[r2SCAN] amorphous InGaZnO4 containing an H_i defect, q = +1, hydroxyl site: O coordinated by In (2.15 Å), In (2.25 Å), In (2.51 Å), next O 1.84 Å away from H (remark: a learned potential made the glass; this method's wavenumbers just missed their lab check): ν_O-H (harmonic) = 3249 cm-1, O–H distance = 0.991 angstrom, Bader charge on H = 0.61 e